Relaxed structures from a DFT study of interstitial F near the interface of amorphous Al2O3 on amorphous InGaZn4O7

They can include metastable forms and reference structures, such as a clean host or a free molecule. Learned potentials proposed many of the starting structures, and made any amorphous part.

A periodic cell (Al104FGa22In22O310Zn88, charge -1), relaxed in HSE06:
547
Lattice="11 11 0 -11 11 0 0 0 25.5228" pbc="T T T"
Zn 3.56 4.39 0.039
Al -7.381 12.347 0.028
Al 3.615 12.353 0.019
Zn 3.556 15.393 0.033
Zn 0.555 1.348 0.177
O -2.439 7.764 0.168
Zn 0.552 12.34 0.187
O -5.49 14.883 0.173
O 5.505 14.884 0.163
O -2.44 18.762 0.169
Al -0.312 4.591 0.326
Al -0.319 15.587 0.328
Zn 2.236 6.984 0.37
Zn -0.483 7.914 0.422
Zn -5.914 8.639 0.367
Zn 5.087 8.637 0.36
Zn 2.229 17.981 0.369
Zn -0.487 18.905 0.437
Ga -4.355 11.501 0.497
Ga 6.642 11.499 0.491
O -3.996 9.733 0.566
O 7.001 9.731 0.559
In -3.427 5.829 0.668
In -3.428 16.828 0.667
O -7.802 8.845 0.77
O 3.201 8.85 0.766
O 2.993 5.615 1.421
O -4.991 7.204 1.414
O 6.006 7.207 1.414
Zn -2.378 13.289 1.422
Zn 8.617 13.298 1.411
O 2.992 16.613 1.419
O -7.047 12.86 1.685
O 3.953 12.863 1.679
O -0.566 1.558 1.817
O -0.564 12.551 1.829
O -3.233 3.982 2.06
O -0.132 4.479 2.11
O 0.871 7.603 2.091
In -3.251 8.454 2.101
In 7.747 8.455 2.1
O -4.13 12.36 2.102
O 6.866 12.365 2.094
O -3.227 14.974 2.059
O -0.136 15.476 2.112
O 0.869 18.599 2.095
In -5.283 14.192 2.263
In 5.713 14.197 2.257
Zn 4.461 6.522 2.375
Zn 4.46 17.52 2.372
O -2.346 6.588 2.547
O -2.359 17.582 2.543
Zn 1.361 5.702 2.57
Zn -8.633 8.906 2.613
Zn 2.365 8.909 2.61
Zn 1.36 16.697 2.57
Zn -0.261 10.891 2.808
Zn 10.73 10.896 2.788
O -1.464 9.364 2.935
O -1.46 20.361 2.927
O -9.319 10.688 3.011
O 1.688 10.691 3.007
Ga -7.948 11.961 3.043
Ga 3.056 11.96 3.038
Zn 0.336 2.793 3.149
Zn 0.339 13.79 3.152
O 4.869 4.872 3.3
O 4.868 15.874 3.304
Zn -0.512 7.699 3.534
Zn -0.508 18.704 3.545
In -2.058 4.823 3.633
O -7.207 7.911 3.611
O 3.794 7.917 3.611
O -4.048 9.576 3.623
O 6.959 9.595 3.614
In -2.057 15.82 3.631
O 2.181 2.454 3.784
O -6.599 11.013 3.828
O 4.407 11.018 3.832
Zn -4.695 11.638 3.849
Zn 6.311 11.651 3.848
O 2.184 13.45 3.787
O 1.961 5.463 4.441
Zn -5.712 8.93 4.436
Zn 5.29 8.948 4.418
O -5.455 13.539 4.357
O 5.55 13.544 4.354
O 1.959 16.456 4.439
In 3.438 3.857 4.639
Ga -2.366 10.004 4.579
Ga 8.638 10.013 4.573
In 3.439 14.854 4.641
O -0.788 3.392 4.681
O -0.787 14.387 4.684
Zn -5.246 5.712 4.833
O -0.73 11.15 4.785
O 10.267 11.161 4.771
Zn -5.236 16.706 4.822
O 0.912 8.37 4.857
O 0.917 19.368 4.868
O -1.034 6.29 5.013
O -1.033 17.289 5.002
Zn 2.602 7.32 5.068
Zn 2.604 18.306 5.067
Zn -10.027 10.307 5.25
O -3.419 5.016 5.274
Zn 0.973 10.299 5.289
O -3.334 11.414 5.347
O 7.674 11.427 5.347
O -3.414 16.01 5.277
O 6.354 7.367 5.52
O -4.659 7.364 5.558
In 0.394 4.822 5.734
O -2.077 8.612 5.746
Zn -6.74 11.476 5.713
Zn 4.264 11.468 5.719
In 0.389 15.822 5.733
O -2.068 19.615 5.729
Ga -2.884 6.856 5.896
Zn -1.579 12.537 5.929
Zn 9.426 12.546 5.935
Ga -2.876 17.858 5.885
O -6.35 15.636 6.077
O 4.647 15.632 6.084
O -5.919 9.741 6.184
O 5.106 9.743 6.181
O -8.593 11.227 6.179
O 2.419 11.221 6.207
In -4.554 14.211 6.184
In 6.453 14.212 6.181
In -0.275 7.916 6.591
In -0.274 18.918 6.605
O 1.82 3.581 6.667
O 1.822 14.583 6.662
O 3.244 7.741 6.835
O 3.252 18.715 6.833
Zn -4.381 10.813 6.909
Zn 6.64 10.813 6.91
Zn 1.539 1.657 7.041
O -5.639 12.457 7.013
O 5.374 12.458 7.009
Zn 1.534 12.661 7.035
O -2.81 13.444 7.137
O 8.199 13.461 7.146
Zn 5.327 8.128 7.194
Zn -5.666 8.15 7.247
O 0.565 6.16 7.409
O 0.728 9.49 7.424
Zn -8.224 9.578 7.401
O 0.562 17.147 7.413
O 0.727 20.492 7.438
Zn 2.779 9.59 7.467
O -0.287 1.479 7.589
O -0.287 12.462 7.588
O -2.251 6.919 7.713
O -2.229 17.927 7.698
Zn 4.701 5.117 7.965
Zn 4.703 16.123 7.968
Zn 2.334 6.781 8.22
O -4.734 15.039 8.189
O 6.274 15.05 8.181
Zn 2.333 17.766 8.215
O -4.248 9.642 8.438
O 6.787 9.666 8.447
Ga 1.987 3.812 8.532
O -5.376 6.758 8.535
O 5.633 6.762 8.484
Zn -1.277 13.85 8.542
Ga 1.993 14.829 8.522
Zn -1.268 2.874 8.557
Zn 0.058 10.824 8.646
Zn -6.76 12.166 8.591
Zn 4.257 12.183 8.581
Zn 0.071 21.846 8.648
Zn -3.67 5.628 8.832
Zn -3.981 13.371 8.806
Zn 7.021 13.388 8.813
Zn -3.676 16.622 8.847
O -7.16 10.271 8.87
O 3.854 10.301 8.93
O -8.445 13.097 8.9
O 2.565 13.108 8.881
Zn -0.727 5.729 8.965
Zn -0.742 16.707 8.975
O 3.12 5.123 9.078
In -2.687 8.516 9.129
In 8.346 8.519 9.12
O 3.135 16.118 9.103
O -2.201 15.446 9.328
O 0.409 4.023 9.412
O -2.192 4.484 9.357
O 0.416 15.003 9.409
O -1.474 10.099 9.677
O 9.524 10.134 9.67
O 2.374 7.754 9.831
O 2.328 18.72 9.827
O -5.273 12.373 9.909
O 5.702 12.428 9.926
Zn -5.301 10.235 10.116
Zn 5.725 10.248 10.098
O -2.403 13.013 10.073
O 8.594 13.069 10.082
O 1.194 10.935 10.248
O -0.503 7.122 10.28
Zn 5.535 7.304 10.34
O -9.818 10.97 10.268
O -0.551 18.116 10.282
O -3.432 7.085 10.412
Zn -5.441 7.245 10.41
O -3.439 18.093 10.377
In -8.151 9.581 10.628
In 2.892 9.597 10.718
Ga -2.412 11.337 10.807
Ga 8.595 11.386 10.787
In -8.819 12.673 11.048
In 2.157 12.672 10.968
Ga -2.557 3.697 11.13
Ga 1.143 7.246 11.066
Ga -2.547 14.635 11.115
Ga 1.092 18.25 11.072
Zn 3.498 5.09 11.188
O -6.237 8.804 11.215
Zn 3.482 16.099 11.249
O 4.808 8.848 11.258
Zn 0.42 4.416 11.389
Zn -0.189 9.917 11.39
O -3.782 10.322 11.356
O 7.194 10.445 11.358
Ga -5.58 13.425 11.384
Ga 5.415 13.486 11.394
O -7.267 14.167 11.408
O -4.362 14.831 11.354
O 6.623 14.904 11.363
Zn 0.435 15.375 11.381
Zn -0.212 20.948 11.383
O 3.704 14.176 11.457
Zn -1.985 6.958 11.727
O -7.384 11.261 11.657
Zn -2.029 17.968 11.741
O 4.978 6.127 11.787
O 3.495 11.318 11.821
O -1.375 15.887 11.817
O -1.385 4.953 11.872
O -6.036 6.127 11.961
O 1.721 16.757 12.04
O 1.229 19.811 12.027
O 0.69 2.658 12.123
O 1.747 5.76 12.053
O 1.241 8.791 12.053
O 0.73 13.623 12.134
O -1.188 11.365 12.156
O 9.795 11.412 12.162
O -1.569 19.7 12.607
O -1.546 8.623 12.684
Zn -4.511 5.289 12.813
Zn -4.537 16.238 12.755
O -2.528 2.646 12.91
O -2.503 13.576 12.905
Zn -6.27 7.846 12.974
Zn 4.855 7.767 13.003
Zn -3.216 9.569 13.046
Zn 7.808 9.704 13.027
Ga -0.813 1.956 13.094
O -5.352 12.533 13.094
O 5.627 12.66 13.131
Ga -0.785 12.909 13.094
Al -6.883 11.491 13.306
Al 4.125 11.563 13.419
O -2.992 6.251 13.642
O -2.905 17.249 13.566
Zn 0.083 8.559 13.721
Zn 0.027 19.612 13.676
Zn -1.304 5.339 13.832
Zn -1.281 16.263 13.758
O 3.084 7.556 13.898
O -7.97 12.659 13.871
O 3.011 18.545 13.888
Al 1.999 17.086 14.048
Al 2.109 6.086 14.076
O -4.662 8.356 14.088
O 6.519 8.509 14.077
Ga -3.86 13.283 14.121
Ga 7.124 13.399 14.139
Zn -6.708 14.165 14.083
Zn 4.315 14.269 14.121
Zn 1.512 2.784 14.164
Zn 1.549 13.724 14.168
O 2.74 15.453 14.236
O 0.234 17.708 14.18
O 2.762 4.444 14.274
F 5.647 6.21 14.317
O 0.333 6.669 14.326
O -6.787 10.013 14.327
O 4.285 10.032 14.341
O 3.18 12.69 14.275
O -4.797 14.873 14.344
O -0.422 3.805 14.427
O 0.203 12.246 14.424
O -0.368 14.779 14.407
O 6.192 15.062 14.366
O 0.139 1.31 14.464
O -3.77 10.649 14.63
O 7.252 10.814 14.617
O 1.286 9.655 14.828
O 1.239 20.666 14.825
Al -8.151 8.937 14.944
Al 2.917 8.964 14.941
Al -3.333 18.383 14.888
Al -3.465 7.333 14.989
Al 5.859 9.85 15.242
Al -5.222 9.783 15.253
Al -10.614 11.043 15.56
Al 0.396 11.006 15.567
O -1.808 18.899 15.742
O -3.15 12.849 15.798
O 7.822 12.973 15.82
Al -4.924 16.046 15.788
O -2.047 7.864 15.895
O -1.249 10.414 15.98
O 9.731 10.494 16.003
Al -2.846 11.147 16.025
Al 8.16 11.272 16.023
O -6.758 13.936 16.041
O 4.311 16.711 16.025
O 1.746 17.011 15.971
Al 0.113 17.789 16.005
Al -0.24 3.782 16.145
O 1.992 6.022 16.089
Al 0.355 6.67 16.142
Al -0.212 14.876 16.13
Al 5.88 15.794 16.077
Al 3.036 4.307 16.214
O -4.257 6.396 16.216
O 4.592 14.279 16.191
Al 2.931 15.477 16.155
O 1.468 3.259 16.311
O 4.452 5.49 16.251
O 1.505 14.283 16.28
O -3.927 17.503 16.31
O -7.827 8.429 16.589
O 3.222 8.509 16.588
O -5.691 11.139 16.573
O 5.355 11.231 16.562
O -0.94 16.492 16.585
O -0.821 5.453 16.652
O -4.709 8.88 16.693
O 6.358 8.959 16.71
O -3.603 15.213 16.847
O -3.59 4.22 17.017
Al -1.248 8.947 16.977
Al -1.232 20.019 16.966
O 0.366 8.193 17.067
O -10.041 11.547 17.059
O 0.931 11.554 17.067
Al -6.206 12.741 17.137
Al 4.839 12.823 17.142
O 0.349 19.229 17.081
O -1.12 13.931 17.227
O -1.165 2.919 17.293
Al 3.516 17.504 17.436
Al 3.499 6.359 17.496
Al 1.61 13.026 17.539
Al -3.026 13.631 17.464
Al -2.546 16.48 17.481
Al 1.633 2.007 17.587
Al -2.391 5.38 17.584
Al 7.958 13.596 17.567
O -3.274 10.915 17.742
Al -4.585 7.441 17.779
Al 1.978 8.668 17.811
O 7.744 11.047 17.752
Al 1.929 19.668 17.834
Al 6.417 7.541 17.852
O 3.043 15.757 17.944
O 3.05 4.637 18.03
Al -4.937 10.209 17.972
Al 6.08 10.298 17.976
O -7.723 12.518 18.048
O 3.28 12.561 17.958
O -4.853 13.392 18.153
O 6.17 13.382 18.232
O -5.972 6.544 18.451
O 5.003 6.65 18.499
O -3.212 6.608 18.565
O 2.405 7.193 18.625
O -3.26 17.642 18.648
O 2.431 18.222 18.643
O -1.472 9.432 18.677
O -1.521 20.437 18.675
O -8.792 10.029 18.872
O 2.219 10.035 18.859
O 1.085 13.96 18.939
O 1.07 2.912 18.994
O -2.218 12.889 19.011
O -1.907 15.575 19.039
Al -0.807 3.083 19.144
O -1.823 4.595 19.145
O -5.022 8.8 19.086
O 6.009 8.889 19.104
O 8.783 12.919 19.123
Al -0.831 14.101 19.068
Al -2.068 11.132 19.209
O -5.899 11.121 19.331
O 5.08 11.174 19.322
Al 8.935 11.154 19.253
Al -7.667 11.309 19.303
Al 3.318 11.356 19.253
Al 2.495 15.197 19.493
Al 2.495 4.145 19.593
Al -5.272 14.101 19.694
Al 5.736 14.117 19.748
O -4.549 4.706 20.084
O 1.114 5.308 20.087
Al -5.815 5.937 20.096
Al 5.187 5.94 20.099
Al -0.987 8.516 20.081
O 3.94 14.127 20.117
O -4.571 15.69 20.06
O 1.129 16.312 20.077
Al -2.826 16.623 20.145
Al -1 19.491 20.06
Al -2.835 5.649 20.168
O 0.734 8.413 20.188
O -7.049 14.083 20.169
O 0.725 19.413 20.177
Al 2.014 6.967 20.338
O -0.325 11.263 20.266
O 10.671 11.262 20.282
Al 2.022 17.972 20.343
Al -9.832 10.143 20.448
Al 1.179 10.153 20.428
O -1.681 7.017 20.479
O -1.621 17.963 20.476
Al -5.95 8.639 20.579
Al 5.044 8.646 20.569
O -3.221 10.809 20.558
O 7.753 10.826 20.568
O 3.565 16.589 20.649
O 3.567 5.568 20.657
Al -4.872 11.333 20.845
O -8.552 11.394 20.828
O 2.444 11.432 20.795
Al 6.098 11.354 20.855
O -0.507 14.052 20.92
O -0.502 3.048 20.989
O -7.677 8.336 20.991
O 3.321 8.326 20.979
O -5.047 13.06 21.123
O -5.142 7.156 21.206
O 5.855 7.168 21.204
O 5.894 13.075 21.165
Al 0.522 4.399 21.441
Al 0.55 15.368 21.413
Al -0.266 12.451 21.647
O -1.502 20.176 21.635
Al -0.255 1.438 21.683
O -1.473 9.198 21.661
O -5.683 9.986 21.66
O 5.289 10 21.653
Al -6.654 13.602 21.866
Al 4.244 13.636 21.854
O 2.135 3.799 22.033
O -2.642 5.568 22.035
O 2.171 14.772 22.036
O -2.648 16.549 22.021
O 1.833 6.647 22.146
O 1.835 17.647 22.145
Al -1.973 7.31 22.202
Al -2.58 10.502 22.229
Al 8.407 10.491 22.227
Al -1.972 18.295 22.185
O -10.067 10.08 22.387
O 0.95 10.087 22.373
Al 3.27 5.329 22.509
O -1.762 12.145 22.525
O 9.237 12.127 22.538
Al 3.272 16.339 22.508
Al -8.649 11.319 22.606
Al 2.338 11.33 22.584
Al 2.983 8.061 22.746
Al -8.017 8.065 22.754
O -7.017 12.136 22.779
O 3.946 12.157 22.782
O -6.287 15.065 22.836
O 4.701 15.083 22.825
O 1.076 1.623 22.937
O 1.054 12.637 22.913
O -0.244 4.853 22.98
O -3.368 7.942 23.017
O 7.635 7.921 23.017
O -4.153 11.326 22.998
O 6.838 11.322 23
O -0.227 15.817 22.957
Al -5.024 7.216 23.091
Al 5.974 7.213 23.086
O -6.787 6.821 23.174
O 4.211 6.814 23.168
O -0.564 7.508 23.283
Al -2.057 15.593 23.339
O -0.568 18.493 23.274
Al -2.065 4.602 23.351
Al -0.382 9.32 23.372
Al -5.923 10.563 23.381
Al 5.064 10.565 23.378
O -3.451 14.382 23.408
O 7.548 14.385 23.403
Al -0.388 20.303 23.383
O -7.74 9.842 23.484
O 3.261 9.843 23.477
Al 7.894 12.664 23.545
Al -3.097 12.665 23.551
Al 0.817 6.368 23.658
Al 0.816 17.359 23.652
Al 1.647 3.272 23.759
Al 1.629 14.273 23.761
O 8.964 9.942 23.89
O -2.033 9.96 23.898
Al -4.961 15.219 24.017
Al 6.033 15.219 24.004
O 2.274 5.089 24.09
O -5.248 8.869 24.088
O 5.752 8.866 24.078
O 2.264 16.093 24.083
O -4.46 5.877 24.218
O 1.941 7.87 24.219
O -4.467 16.878 24.224
O 1.936 18.87 24.22
Al 7.698 8.887 24.546
Al -3.298 8.899 24.551
O -7.988 13.735 24.753
O 2.997 13.743 24.756
Al -8.885 9.57 24.998
Al 2.121 9.574 24.99
O 0.39 3.172 25.082
O -1.931 4.744 25.132
O 0.301 9.541 25.083
O -5.951 11.409 25.081
O 5.044 11.413 25.074
O 0.379 14.165 25.09
O -1.93 15.75 25.119
O 0.294 20.532 25.093
O -2.982 12.477 25.273
O 8.014 12.477 25.267
O 0.343 6.16 25.423
O 0.339 17.154 25.42
O -8.829 11.324 25.468
O 2.171 11.328 25.465
